NbMnIrNi [Pmmm] | PBEsol | density of states N(E) averaged over approximately E_F ± 0.2 eV: 0.864 states/eV per atom | mean carrier speed at the Fermi energy: 3.350 10⁵ m/s | spin polarisation in the vicinity of the Fermi level: 7.11 % | Voigt–Reuss–Hill shear modulus: 124.8 GPa | polycrystalline Young's modulus (Hill): 316.2 GPa | largest local spin magnetic moment μ_spin: 1.948 μ_B
Ga3NPAs [P3m1] | vdW-DF-cx | density of states N(E) averaged over approximately E_F ± 0.2 eV: 0.085 states/eV per atom
PtTiTe3S [P3m1] | r²SCAN+D3(BJ) | density of states N(E) averaged over approximately E_F ± 0.2 eV: 0.530 states/eV per atom | spin polarisation in the vicinity of the Fermi level: 65.73 % | Voigt–Reuss–Hill shear modulus: 18.42 GPa | polycrystalline Young's modulus (Hill): 47.36 GPa | elastic tensor component C11: 104.0 GPa | elastic tensor component C12: 43.93 GPa
intermetallic Al2Cu [Pmmm] | rev-vdW-DF2 | density of states N(E) averaged over approximately E_F ± 0.2 eV: 0.290 states/eV per atom
gold silicide (Au7Si) [Fm-3m] | PBEsol | density of states N(E) averaged over approximately E_F ± 0.2 eV: 0.297 states/eV per atom | Voigt–Reuss–Hill shear modulus: 17.36 GPa | polycrystalline Young's modulus (Hill): 50.30 GPa | elastic tensor component C11: 177.0 GPa | elastic tensor component C12: 155.3 GPa | elastic tensor component C44: 23.85 GPa
strontium gold germanide (Sr2Au3Ge) [R-3m] | rev-vdW-DF2 | density of states N(E) averaged over approximately E_F ± 0.2 eV: 0.402 states/eV per atom
In2Al3AsBi4 [R3m], on the lattice of In2Al3AsSb4 | HSE06 | density of states N(E) averaged over approximately E_F ± 0.2 eV: 0.032 states/eV per atom
cadmium cobalt germanide (CdCo3Ge2) [P6/mmm] | LDA | density of states N(E) averaged over approximately E_F ± 0.2 eV: 1.011 states/eV per atom | largest local spin magnetic moment μ_spin: 0.123 μ_B
intermetallic Zr3Pd [Pm-3n] | HSE12s+SOC | density of states N(E) averaged over approximately E_F ± 0.2 eV: 0.941 states/eV per atom
gold magnesium zinc arsenide (Au2MgZnAs2) [P-4m2] | HSE06 | density of states N(E) averaged over approximately E_F ± 0.2 eV: 0.126 states/eV per atom
infinite-layer SrCuO2 [P4/mmm], -1.6% biaxial strain in the (001) plane | r2SCAN | density of states N(E) averaged over approximately E_F ± 0.2 eV: 0.164 states/eV per atom | mean carrier speed at the Fermi energy: 7.176 10⁵ m/s | strain energy per atom: 8.104 meV atom⁻¹ | ⟨σ_∥⟩ (tension positive): -6.361 GPa
Ru2AlCu [R-3m], on the lattice of Ru2NiCu | PBEsol (remark: doubtful) | density of states N(E) averaged over approximately E_F ± 0.2 eV: 0.874 states/eV per atom
intermetallic SrMgAg5 [I-4m2], +1.5% uniaxial strain along [001], other dimensions held | optB88-vdW | density of states N(E) averaged over approximately E_F ± 0.2 eV: 0.382 states/eV per atom
intermetallic TaHfWMo [F-43m] | AM05 | density of states N(E) averaged over approximately E_F ± 0.2 eV: 1.112 states/eV per atom | mean carrier speed at the Fermi energy: 5.688 10⁵ m/s
shandite-type Ni3In2Se2 | PBEsol | density of states N(E) averaged over approximately E_F ± 0.2 eV: 0.537 states/eV per atom
In3GaNSb3 [R3m] | r²SCAN+D4 | density of states N(E) averaged over approximately E_F ± 0.2 eV: 0.142 states/eV per atom